Calculated properties

Q: What does r²SCAN on HSE06 geometries give for Ca on the Hf site adjacent to Zr on the Hf site in baddeleyite-type HfO₂ (charge -1, spin 1/2, about C1 symmetry, nucleus: O with 2 Hf at 2.04 to 2.12 Å, 1 O at 2.13 Å and 1 Ca at 2.36 Å, with the most spin) (remark: this charge is never the stable one)?
A: The nuclear quadrupole coupling constant of ¹⁷O is -9.76 MHz and the Voronoi spin population of the atom is 0.577 electrons.

Q: What does r²SCAN on HSE06 geometries give for La on the Al site adjacent to Cu at an interstitial site in alpha-Al₂O₃ in R-3c, #167 (charge +3, spin 1, about C1 symmetry, nucleus: O with 1 Cu at 1.91 Å and 4 Al at 1.95 to 2.11 Å, 1.91 Å from the atom with the most spin)?
A: The nuclear quadrupole coupling constant of ¹⁷O is -3.63 MHz and the Voronoi spin population of the atom is 0.170 electrons.

Task: estimate the r²SCAN on HSE06 geometries result for F on the O site adjacent to Y on the Zr site in O₄SiZr in I4₁/amd, #141 (charge +1, spin 1/2, about C1 symmetry, nucleus: O with 1 Si at 1.66 Å and 2 Zr at 2.23 to 2.28 Å, 2.44 Å from the atom with the most spin) (remark: the sign means little, as η is near 1).
Answer: nuclear quadrupole coupling constant of ¹⁷O 3.43 MHz

Q: What does r²SCAN on HSE06 geometries give for C on O's site next to Ga on Zr's site in monoclinic ZrO2 in P21/c (charge 0, spin 1/2, on the O site with 3 Zr at a mean 2.09 Å, about C1 symmetry, nucleus: O with 3 Zr at 2.03 to 2.18 Å, 2.98 Å from the atom with the most spin) (remark: this charge is never the stable one)?
A: The nuclear quadrupole coupling constant of ¹⁷O is 0.53 MHz and the Voronoi spin population of the atom is 0.020 electrons.

Q: What does hybrid DFT (HSE06) give for B on Si's site next to N on O's site in HfSiO4 in I41/amd (charge -1, spin 1/2, about Cs symmetry, nucleus: O with 1 Si at 1.62 Å and 2 Hf at 2.11 to 2.25 Å, 2.88 Å from the atom with the most spin, mean of 2 alike) (remark: the sign means little, as η is near 1)?
A: The nuclear quadrupole coupling constant of ¹⁷O is 2.54 MHz and the nuclear quadrupole coupling asymmetry η is 0.97.

Task: estimate the PBEsol on HSE06 geometries result for C on the O site adjacent to Fe on the Ga site in beta-Ga₂O₃ in C2/m, #12 (charge +3, spin 2, on the Ga site with 6 O at a mean 2.00 Å and the O site with 3 Ga at a mean 1.87 Å, about Cs symmetry, nucleus: O with 1 C at 1.29 Å and 1 Ga at 1.96 Å, 2.71 Å from the atom with the most spin, mean of 2 alike) (remark: the sign means little, as η is near 1).
Answer: nuclear quadrupole coupling constant of ¹⁷O -7.15 MHz

Q: What does r²SCAN on HSE06 geometries give for a vacancy of O next to a vacancy of Y in cubic Y2O3 in Ia-3 (charge -2, spin 1/2, on the Y site with 6 O at a mean 2.28 Å, about C1 symmetry, nucleus: O with 4 Y at 2.22 to 2.34 Å, 4.29 Å from the atom with the most spin) (remark: the sign means little, as η is near 1)?
A: The nuclear quadrupole coupling constant of ¹⁷O is 0.85 MHz.

Q: What does r²SCAN on HSE06 geometries give for Al on the Zr site adjacent to N on the O site in HfO₄Zr in Pc, #7 (polar orthorhombic phase, Hf and Zr in alternate (001) planes, charge -1, spin 1/2, on the O site with 1 Hf and 2 Zr at a mean 2.11 Å, about C1 symmetry, nucleus: O with 1 Al at 2.01 Å, 1 Zr at 2.01 Å and 1 Hf at 2.12 Å, 2.64 Å from the atom with the most spin)?
A: The nuclear quadrupole coupling constant of ¹⁷O is -1.53 MHz and the Voronoi spin population of the atom is 0.026 electrons.